DFT results

formula, system, functional, remark, result
non-crystalline In–Ga–Zn oxide with [In]:[Ga]:[Zn] = 1:1:4, "O atom (bonded to 2 In and 2 Zn; 3.28 Å from the defect) at an O vacancy (charge 0; the missing O was bonded to 2 In and 2 Zn; nearest metals In at 1.5 Å, Zn at 1.8 Å, Zn at 2.2 Å, Ga at 3.0 Å and In at 3.1 Å)", HSE06 on r²SCAN geometries, such values missed their lab check; a learned potential made the glass, quadrupole coupling C_Q of ¹⁷O 3.07 MHz
non-crystalline In–Ga–Zn oxide with [In]:[Ga]:[Zn] = 3:1:1, "O atom (bonded to 2 In, 1 Ga and 1 Zn; 3.19 Å from the defect) at an O vacancy holding one H (charge +1; as H on metal; the missing O was bonded to 1 In and 2 Ga; nearest metals Ga at 1.9 Å, Ga at 2.2 Å, In at 2.8 Å, In at 3.4 Å and In at 3.5 Å)", r²SCAN, such values missed their lab check; a learned potential made the glass, quadrupole coupling C_Q of ¹⁷O 3.31 MHz; field-gradient asymmetry η 0.70
amorphous ternary oxide containing gallium and zinc in a mole ratio of 1 to 1, "O atom (bonded to 2 Ga and 2 Zn; 2.84 Å from the defect) at an O vacancy holding two H (charge 0; as two H on metals; the missing O was bonded to 1 Ga and 2 Zn; nearest metals Ga at 1.8 Å, Zn at 2.0 Å, Zn at 2.1 Å, Zn at 2.8 Å and Zn at 3.7 Å)", LAK on r²SCAN geometries, such values missed their lab check; a learned potential made the glass, quadrupole coupling C_Q of ¹⁷O 2.93 MHz
non-crystalline In–Ga–Zn oxide with [In]:[Ga]:[Zn] = 1:1:2, "O atom (bonded to 1 In, 1 Ga and 2 Zn; 2.99 Å from the defect) at interstitial H (charge +1; as a hydroxyl; nearest metals Zn at 2.4 Å, Zn at 2.4 Å, Zn at 2.5 Å, In at 2.7 Å and Zn at 2.8 Å)", r²SCAN, "such values missed their lab check; a learned potential made the glass; includes a lasting rearrangement of the glass; the sign means little, as η is near 1", quadrupole coupling C_Q of ¹⁷O -1.46 MHz; field-gradient asymmetry η 0.99
amorphous ternary oxide containing gallium and zinc in a mole ratio of 1 to 5, "O atom (bonded to 4 Zn at 1.93 to 1.99 Å), defect-free, melt-quenched sample 4", r²SCAN, such values missed their lab check; a learned potential made the glass, quadrupole coupling C_Q of ¹⁷O 1.17 MHz; field-gradient asymmetry η 0.36
amorphous ternary oxide containing gallium and zinc in a mole ratio of 5 to 1, "O atom (bonded to 2 Ga and 2 Zn; to 1 Ga and 2 Zn without the defect; 3.89 Å from the defect) at an O vacancy holding two H (charge +2; as one H on metal and a hydroxyl; the missing O was bonded to 3 Ga; nearest metals Ga at 1.6 Å, Ga at 2.6 Å, Ga at 3.0 Å, Ga at 3.3 Å and Ga at 3.3 Å)", LAK on r²SCAN geometries, such values missed their lab check; a learned potential made the glass, quadrupole coupling C_Q of ¹⁷O 4.51 MHz
amorphous ternary oxide containing indium and gallium in a mole ratio of 1 to 2, "O atom (bonded to 1 In and 2 Ga at 1.85 to 2.27 Å), defect-free, melt-quenched sample 6", r²SCAN, such values missed their lab check; a learned potential made the glass, quadrupole coupling C_Q of ¹⁷O 5.13 MHz; field-gradient asymmetry η 0.51
non-crystalline In–Ga–Zn oxide with [In]:[Ga]:[Zn] = 3:2:1, "O atom (bonded to 1 In, 1 Ga and 1 Zn at 1.83 to 2.25 Å), defect-free, melt-quenched sample 4", r²SCAN, such values missed their lab check; a learned potential made the glass, quadrupole coupling C_Q of ¹⁷O 5.19 MHz; field-gradient asymmetry η 0.51
amorphous ternary oxide containing indium and zinc in a mole ratio of 2 to 1, "O atom (bonded to 3 In and 1 Zn; 3.71 Å from the defect) at an O vacancy holding one H (charge +1; as H on metal; the missing O was bonded to 3 In and 1 Zn; nearest metals In at 2.0 Å, Zn at 2.2 Å, In at 2.2 Å, In at 2.7 Å and Zn at 3.3 Å)", r²SCAN, such values missed their lab check; a learned potential made the glass, quadrupole coupling C_Q of ¹⁷O 3.19 MHz; field-gradient asymmetry η 0.83
amorphous ternary oxide containing indium and gallium in a mole ratio of 2 to 1, "O atom (bonded to 2 In and 1 Ga; to 3 In and 1 Ga without the defect; 2.65 Å from the defect) at an O vacancy holding one H (charge -1; as H on metal; the missing O was bonded to 1 In and 2 Ga; nearest metals In at 1.7 Å, Ga at 1.9 Å, Ga at 2.4 Å, In at 3.2 Å and Ga at 3.4 Å)", r²SCAN, "such values missed their lab check; a learned potential made the glass; it may ionize in a larger cell; metals trap two of the electrons, and in HSE06 such forms are almost never as stable as charge +1", quadrupole coupling C_Q of ¹⁷O 5.07 MHz; field-gradient asymmetry η 0.22
non-crystalline In–Ga–Zn oxide with [In]:[Ga]:[Zn] = 2:1:3, "O atom (neighbours Zn at 1.99 Å (which has 4 O), In at 2.12 Å (4 O), In at 2.19 Å (6 O), In at 2.29 Å (5 O); 2.43 Å from the defect) at an O vacancy holding one H (charge +1; as H on metal; the missing O was bonded to 4 In; nearest metals In at 2.1 Å, In at 2.2 Å, In at 2.4 Å, In at 2.7 Å and Zn at 3.0 Å)", HSE06 on r²SCAN geometries, "such values missed their lab check; a learned potential made the glass; the sign means little, as η is near 1", quadrupole coupling C_Q of ¹⁷O -2.16 MHz; field-gradient asymmetry η 0.89
non-crystalline In–Ga–Zn oxide with [In]:[Ga]:[Zn] = 1:2:1, "O atom (bonded to 1 In and 2 Ga at 1.82 to 2.18 Å), defect-free, melt-quenched sample 5", r²SCAN, such values missed their lab check; a learned potential made the glass, quadrupole coupling C_Q of ¹⁷O 5.15 MHz; field-gradient asymmetry η 0.37
amorphous ternary oxide containing indium and zinc in a mole ratio of 1 to 2, "O atom (bonded to 1 In and 3 Zn; 3.46 Å from the defect) at interstitial H (charge +1; as a hydroxyl; nearest metals Zn at 2.4 Å, Zn at 2.5 Å, In at 2.7 Å, In at 2.7 Å and Zn at 3.0 Å)", LAK on r²SCAN geometries, such values missed their lab check; a learned potential made the glass, quadrupole coupling C_Q of ¹⁷O -1.73 MHz
amorphous Ga-Zn oxide (Ga:Zn = 1:2), "O atom (bonded to 3 Zn; 3.93 Å from the defect) at interstitial H (charge -1; as a hydroxyl; nearest metals Zn at 2.3 Å, Zn at 2.4 Å, Zn at 2.4 Å, Zn at 2.7 Å and Ga at 2.9 Å)", r²SCAN, "such values missed their lab check; a learned potential made the glass; it may ionize in a larger cell; metals trap two of the electrons, and in HSE06 such forms are almost never as stable as charge +1; includes a lasting rearrangement of the glass", quadrupole coupling C_Q of ¹⁷O 1.97 MHz; field-gradient asymmetry η 0.61
amorphous ternary oxide containing indium and zinc in a mole ratio of 5 to 1, "O atom (bonded to 3 In and 1 Zn at 2.01 to 2.36 Å), defect-free, melt-quenched sample 5", r²SCAN, such values missed their lab check; a learned potential made the glass, quadrupole coupling C_Q of ¹⁷O 1.66 MHz; field-gradient asymmetry η 0.87
amorphous ternary oxide containing indium and gallium in a mole ratio of 1 to 1, "O atom (bonded to 3 In and 1 Ga; to 2 In and 1 Ga without the defect; 3.38 Å from the defect) at an O vacancy with one H 3.2 Å away (charge -1; as H on metal; the missing O was bonded to 1 In and 2 Ga; the metals nearest to the vacant site are In at 1.7 Å, Ga at 1.7 Å, Ga at 2.2 Å, Ga at 2.6 Å and Ga at 3.5 Å)", LAK on r²SCAN geometries, "such values missed their lab check; a learned potential made the glass; metals trap two of the electrons, and in HSE06 such forms are almost never as stable as charge +1; includes a lasting rearrangement of the glass", quadrupole coupling C_Q of ¹⁷O 3.21 MHz